intergranular diffusion of Cl along the Σ9 (221)[1-10] symmetric tilt boundary in bcc Mo was studied in RPBE (remark: the same calculation in r2SCAN missed its lab check), where its excess energy of Cl on a substitutional site over the most favorable Cl configuration there equals 0.18 eV, its E(Cl_Mo + V_Mo pair) − E(most stable Cl state there) equals 0.13 eV and its relative energy of the Cl interstitial or interstitialcy, referenced to the most stable Cl state there equals 0.00 eV.